Simulation summary

Ru(0001), with a quarter layer of O in hcp hollows (2×2), surface Ru atom (bonded to 9 Ru, and to P of the adsorbate; 1.2 Å below the adsorbate-free surface's top heavy atom; one of 2 alike) beside reacted PCl3 (split into ClP (on O and Ru) and 2 × Cl (on Ru)), coverage 0.99 per nm² by r²SCAN on r²SCAN+rVV10 geometries (remark: other products may be lower) => ground-state Bader charge of Ru -0.03 e, Bader charge of Ru with the core hole (hole charge included) -0.34 e, spread of the Ru 3d5/2 initial-state shifts across like atoms (highest minus lowest) 0.05 eV